Calculated properties

## Pt5 Sr1 [P6/mmm], +2.4% biaxial strain in the (10-10) plane
GGA-PBEsol results
D(E) averaged from about 0.2 eV below to about 0.2 eV above E_F: 0.632 states/eV per atom
total energy per atom referenced to zero strain: 20.60 meV per atom
avg. in-plane stress (+ = tension): 7.322 GPa

## Ge1 Mg1 N2 [R3m], +1% uniaxial strain along [0001], other dimensions held
PET-MAD-S 1.6 (machine-learned potential) results
lowest Γ-point phonon frequency excluding acoustic modes (imaginary reported as negative): 170.5 cm⁻¹